DFT results

1. one Re atom on free-standing monolayer 1H-MoS2 with O in place of both S atoms of one column, at the transition state for passing through: r²SCAN+rVV10 nearest-neighbor Re–S distance 2.44 Å, E_def of the sheet 7.97 eV